Calculated properties

Q: What does RPBE give for a (11-2)-oriented Rh<sub>7</sub>Sn<sub>3</sub> surface (C2/m, No. 12)?
A: The ΔE<sub>ads</sub> of undissociated H<sub>2</sub>O at the RPBE level is -0.12 eV.

Q: What does RPBE give for a (110)-oriented B2 YZn surface?
A: The ΔE<sub>ads</sub> of undissociated H<sub>2</sub>O at the RPBE level is -0.58 eV.